Calculated properties

rev-vdW-DF2//r²SCAN+rVV10 gives the etch step (*O)3SiF + HF(g) + NH3(g) → (*O)2SiF2 + *OH + NH3(g) (HF breaking the Si-O back bond, with NH3 as the proton's relay) on α-quartz SiO2(10-10) with 7.6 vicinal silanols per nm² (1.31 nm² cell) (remark: not checked against measurements; a proton is already shared or passed in the adsorbed state; the reference surface relaxed to a lower form) a co-adsorption energy of both molecules before reaction (negative if bound) of -2.05 eV.